Simulation summary

r2SCAN+rVV10 run on monoclinic iodine trioxide (space group #12) finished: density = 5.26 g/cm³, energy above competing phases = 128 meV/atom, cohesive energy = 2.63 eV/atom
r2SCAN+U run on triclinic NiVF6 (space group #2) finished: density = 3.85 g/cm³, energy above competing phases = -20 meV/atom
r2SCAN run on orthorhombic Sm7Tl6Si2 (space group #65) finished: density = 9.65 g/cm³, energy above competing phases = 25 meV/atom, states at Fermi level = 0.48 per eV per atom
optB86b-vdW run on tetragonal lithium rhenate(VII) (space group #82) finished: density = 3.47 g/cm³, energy above competing phases = 45 meV/atom; vs lab value: LiReO4 (P-1): density 4.81 g/cm³
r2SCAN+rVV10 run on K2Sr8O9 (space group R-3m) finished: density = 4.45 g/cm³, energy above competing phases = 35 meV/atom, cohesive energy = 4.98 eV/atom
r2SCAN run on Na2Mo6O17 (space group Immm) finished: density = 4.80 g/cm³, energy above competing phases = 50 meV/atom, cohesive energy = 5.48 eV/atom, states at Fermi level = 0.18 per eV per atom
r2SCAN run on tetragonal TiFe5Si4 (space group #139) finished: density = 6.90 g/cm³, energy above competing phases = 3 meV/atom, cohesive energy = 5.05 eV/atom, states at Fermi level = 0.097 per eV per atom
r2SCAN run on orthorhombic LaRu2B2 (space group #70) finished: density = 7.97 g/cm³, energy above competing phases = -64 meV/atom, cohesive energy = 6.37 eV/atom, states at Fermi level = 0.38 per eV per atom
PBE run on monoclinic Mg2As2O5 (space group #15) finished: density = 2.99 g/cm³, cohesive energy = 4.63 eV/atom
r2SCAN+U run on monoclinic Mn5O9 (space group #10) finished: density = 4.89 g/cm³, energy above competing phases = 55 meV/atom
r2SCAN run on tetragonal LiPt2Ga4 (space group #123) finished: density = 10.25 g/cm³, energy above competing phases = 187 meV/atom, cohesive energy = 3.93 eV/atom, states at Fermi level = 0.27 per eV per atom
r2SCAN+rVV10 run on orthorhombic selenium(IV) oxide (space group #40) finished: density = 4.41 g/cm³, energy above competing phases = 7 meV/atom, cohesive energy = 3.55 eV/atom; vs lab value: SeO2 (downeyite, P42/mbc): density 4.161 g/cm³ (X-ray)
PBE run on TlFe2S3 (space group Cmcm) finished: density = 5.12 g/cm³, energy above competing phases = 5 meV/atom, cohesive energy = 3.98 eV/atom; vs lab value: TlFe2S3 (picotpaulite): density 5.23 g/cm³
r2SCAN+rVV10 run on cubic Ba6PtTe8 (space group #225) finished: density = 5.18 g/cm³, energy above competing phases = 192 meV/atom, cohesive energy = 4.22 eV/atom
HSE06 run on LiYZr7O16 (space group F-43m) finished: density = 6.01 g/cm³, energy above competing phases = 108 meV/atom
r2SCAN run on rhombohedral barium magnesium carbonate (space group #148) finished: density = 3.84 g/cm³, energy above competing phases = 2 meV/atom, cohesive energy = 5.93 eV/atom; vs lab value: BaMg(CO3)2 (norsethite, R32): density 3.838 g/cm³ (powder, X-ray density)
r2SCAN run on monoclinic Pr5Si3O12N (space group #6) finished: density = 5.73 g/cm³
r2SCAN run on KCuSe (space group P63/mmc) finished: density = 4.18 g/cm³, cohesive energy = 3.23 eV/atom
r2SCAN run on tetragonal CdSbO2F (space group #129) finished: density = 6.40 g/cm³, energy above competing phases = 26 meV/atom, cohesive energy = 3.73 eV/atom
r2SCAN run on tetragonal U5BN4 (space group #87) finished: density = 13.59 g/cm³, energy above competing phases = 155 meV/atom, cohesive energy = 6.41 eV/atom, states at Fermi level = 0.79 per eV per atom
r2SCAN run on Pt2Au7In3 (space group P4/mmm) finished: density = 16.42 g/cm³, energy above competing phases = 41 meV/atom, cohesive energy = 3.75 eV/atom, states at Fermi level = 0.19 per eV per atom
PBE run on CoB2 (space group P6/mmm) finished: density = 6.08 g/cm³, cohesive energy = 5.83 eV/atom, states at Fermi level = 0.42 per eV per atom
r2SCAN+D4 run on SeBrF (space group P21) finished: density = 3.86 g/cm³, energy above competing phases = 223 meV/atom
r2SCAN run on CaBeAs2 (space group Imm2) finished: density = 4.31 g/cm³, energy above competing phases = 19 meV/atom, cohesive energy = 3.69 eV/atom